Simulation summary

When Ba3Sc2WO9 (space group P-3m1) is calculated with DFT-r2SCAN, the magnetic moment is 0.00 μB/atom. When Bi3AuO6 (space group P2/m) is calculated with DFT-r2SCAN, the magnetic moment is 0.00 μB/atom. We ran r2SCAN+rVV10 on Sc6As2S (space group P-62m) and found that its volume is 18.9 Å³/atom. When the (1 1 2) surface of TiMnPt2 (space group I4/mmm) (slab: large) is calculated with the study of adsorption in BEEF-vdW (on RPBE's structures), the spread of the adsorption energy of N over BEEF-vdW's ensemble is 0.22 eV, the spread of the adsorption energy of O over BEEF-vdW's ensemble is 0.24 eV and the spread of the adsorption energy of N less that of O over BEEF-vdW's ensemble is 0.26 eV. We ran DFT-r2SCAN on ThNb2O7 (space group Cmcm) and found that its formation energy is -3.28 eV/atom. We ran DFT-r2SCAN on DyHO (space group R-3m) and found that its electronic permittivity by r2SCAN is 4.40. We ran the study of a defect (r2SCAN+rVV10, along one configuration coordinate) on substitutional Ga on the C site in C2S2F4 (space group Pbca) (remark: relaxed again to a volume 10% smaller than its try's) and found that its width of the defect's emission band at half its height, at 300 K is 0.54 eV and its defect's Huang-Rhys factor is 13.2. We ran r2SCAN+rVV10 on IrNb9Se20 (space group P-1) and found that its shear modulus is 26 GPa and its Young's modulus is 65 GPa. We ran DFT-r2SCAN on interstitial F in Nb8Ni2PdSb4 (space group I-42m) and found that its binding energy of one added F atom is 2.20 eV, its volume that one added F atom takes up is 12.3 Å³ and its change of the cell's net moment with one F atom added is 0.00 μB. When the (10-1) surface of HgXe7I8F56 (space group C2/m) is calculated with r2SCAN+rVV10, the surface energy is 0.24 J/m2. We ran r2SCAN+rVV10 on RbCuTe3 (space group P21/c) and found that its volume is 34.0 Å³/atom. We ran DFT-r2SCAN on the (1 1 2) surface of Ca2AgGa7 (space group P-4m2) and found that its surface energy is 0.79 J/m2.